Simulation summary

(0 1 0)-oriented In5GaAs6 surface (No. 8), d_slab = 19.5 Å | DFT-LDA | ionization energy 4.94 eV
TiO2 (anatase) | HSE06 hybrid DFT | calculated band gap 3.61 eV; vs measured: band gap = 3.21 eV (anatase, indirect)
NaLiY2O4 (No. 4), neutral sodium-on-yttrium antisite (Na(Y)) (site 2 of 2), 32 atoms/cell | GGA-PBE | net spin moment of the cell 1.998 μB | largest spin moment on one atom 0.124 μB
NaBiS2 (Fdd2) | PET-MAD-S 1.6+D3(BJ) (machine-learned potential) | energy of formation -0.96 eV/atom
CdCl2-type CdBr2, neutral cadmium vacancy defect (Vac(Cd)), 36-site supercell, μ_Br at the Br-rich limit | r2SCAN+D3(BJ) (remark: doubtful: it includes the strain energy of another functional's geometry) | defect formation energy 1.61 eV
ZrSiC2 (No. 160), substitutional gallium impurity at the silicon site (Ga(Si)), 1/7 substitution | DFT-LDA | calculated widest gap near the Fermi level 0.992 eV | calculated gap between filled and empty levels 0.000 eV
diamond cubic Si (Fd-3m), (111) surface, 9.4 Å film, hydrogen-capped | HSE06@PBE | electron affinity 3.41 eV
(11-20)-oriented SnPbGe2 surface (No. 156), d_slab = 4.5 Å | PBE+D3(BJ) | ionization energy 4.59 eV